ThAl₄C₄ [P3̄m1, trigonal]; r²SCAN; minimum site-exchange energy of two unlike atoms 2.24 eV
Ba₂InSb₂F [P2₁2₁2₁, orthorhombic], elements: metals; r²SCAN+rVV10; minimum site-exchange energy of two unlike atoms 2.63 eV
Mn₂TaAl [Fm3̄m, cubic], elements: metals; r²SCAN; minimum site-exchange energy of two unlike atoms 0.53 eV
K₂PdSnSe₄ [I4/mcm, tetragonal], elements: metals; r²SCAN; minimum site-exchange energy of two unlike atoms 2.33 eV
Cd4PoSe3 [I-42m], elements: metals; r²SCAN; minimum site-exchange energy of two unlike atoms 3.44 eV
GaAlO2 [R-3m]; r²SCAN; minimum site-exchange energy of two unlike atoms 2.26 eV
TaMnSi [Pnma, orthorhombic], elements: metals; r²SCAN; minimum site-exchange energy of two unlike atoms 2.28 eV
YFe₃Si₂ [P6/mmm, hexagonal], elements: metals; r²SCAN; minimum site-exchange energy of two unlike atoms 2.05 eV
HfRuTe [F-43m], elements: metals; r²SCAN; minimum site-exchange energy of two unlike atoms 3.67 eV
RaCu₂GeSe₂S₂ [P3₁21, trigonal], elements: metals; r²SCAN (remark: another defect is cheaper); minimum site-exchange energy of two unlike atoms 2.15 eV
Fe₂GaB₂ [Cmmm, orthorhombic], elements: metals; r²SCAN; minimum site-exchange energy of two unlike atoms 2.07 eV
LaAsS [Pnma, orthorhombic], elements: metals; r²SCAN; minimum site-exchange energy of two unlike atoms 4.69 eV